Ta-doped InGaZnO₄ (R3m, 4% of In sites, 4.9×10²⁰ cm⁻³) (crystal with separate Ga and Zn layers, neutral dopants in a periodic supercell, undoped r2SCAN lattice parameters, without SOC) was studied in r2SCAN (remark: the same calculation in HSE06 missed its lab check), where its cc component of the optical mass tensor for undoped host bands rigidly filled to the same electron density equals 0.424 m0 and its rigid-band optical mass m*_opt perpendicular to c of the undoped crystal at matched electron density equals 0.411 m0.
Within LAK on r²SCAN+rVV10 geometries, 2H-WSe₂ (space group P63/mmc) with Sb replacing 2.08% of the Se atoms (6.7×10²⁰ cm⁻³) (layered bulk crystal, periodic neutral dopants, pristine r2SCAN+rVV10 cell, no SOC) (remark: the same calculation in HSE06 missed its lab check) is found to have a Drude optical mass parallel to c for the rigid valence bands of the undoped host with the same number of holes of 1.14 m0 and an optical (conductivity) effective mass of holes normal to the c axis (undoped host, RBA, same carrier density) of 0.730 m0.
Within TASK on r²SCAN geometries, Ti-doped InGaZnO₄ (R3m, 4% of In sites, 4.9×10²⁰ cm⁻³) (crystal with separate Ga and Zn layers, neutral dopants in a periodic supercell, undoped r2SCAN lattice parameters, without SOC) (remark: the same calculation in HSE06 missed its lab check; dopant states pin the Fermi level, so the carrier count is an estimate) is found to have a cc component of the optical mass tensor for undoped host bands rigidly filled to the same electron density of 0.364 m0 and a rigid-band optical mass m*_opt perpendicular to c of the undoped crystal at matched electron density of 0.356 m0.
Within LAK on r²SCAN geometries, La-doped InGaZnO₄ (R3m, 6.25% of Zn sites, 7.7×10²⁰ cm⁻³) (crystal with separate Ga and Zn layers, neutral dopants in a periodic supercell, undoped r2SCAN lattice parameters, without SOC) (remark: the same calculation in HSE06 missed its lab check) is found to have a cc component of the optical mass tensor for undoped host bands rigidly filled to the same electron density of 0.400 m0 and a rigid-band optical mass m*_opt perpendicular to c of the undoped crystal at matched electron density of 0.391 m0.
Within r2SCAN, substitutionally Zr-doped Zn₂SnO₄ (P₄₁₂₂) (6.25% of Zn sites, 1.5×10²¹ cm⁻³) (periodically repeated neutral dopants, site with 6 O neighbors and point symmetry 2, r2SCAN lattice constants of the pristine host, no SOC) (remark: the same calculation in HSE06 missed its lab check; another form is close in energy, and other methods may prefer it) is found to have a cc component of the optical mass tensor for undoped host bands rigidly filled to the same electron density of 0.580 m0 and a rigid-band optical mass m*_opt perpendicular to c of the undoped crystal at matched electron density of 0.596 m0.
2H-MoS2 (P63/mmc) with Zr on 12.5% of the Mo sites (2.3×10²¹ cm⁻³) (bulk layered crystal, periodic array of neutral dopants, at the undoped r2SCAN+rVV10 lattice, no spin-orbit coupling) was studied in r²SCAN on r²SCAN+rVV10 geometries (remark: the same calculation in HSE06 missed its lab check), where its Drude optical mass parallel to c for the rigid valence bands of the undoped host with the same number of holes equals 1.63 m0 and its optical (conductivity) effective mass of holes normal to the c axis (undoped host, RBA, same carrier density) equals 0.929 m0.
Within LAK on r²SCAN geometries, GaAlAs₂ (P-4m2) containing 1.4×10²¹ Be atoms/cm³ in place of 12.5% of the Al atoms (ordered alloy supercell, periodic charge-neutral doping, pristine r2SCAN lattice constants, SOC not included) (remark: the same calculation in HSE06 missed its lab check) is found to have a Drude optical mass parallel to c for the rigid valence bands of the undoped host with the same number of holes of 0.527 m0 and an optical (conductivity) effective mass of holes normal to the c axis (undoped host, RBA, same carrier density) of 0.525 m0.
Within r2SCAN, α-Ga2O3 (R-3c) with Ce on 3.12% of the Ga sites (1.3×10²¹ cm⁻³) (periodic array of neutral dopants, at the undoped r2SCAN lattice, no spin-orbit coupling) (remark: the same calculation in HSE06 missed its lab check; dopant states pin the Fermi level, so the carrier count is an estimate) is found to have a cc component of the optical mass tensor for undoped host bands rigidly filled to the same electron density of 0.332 m0 and a rigid-band optical mass m*_opt perpendicular to c of the undoped crystal at matched electron density of 0.320 m0.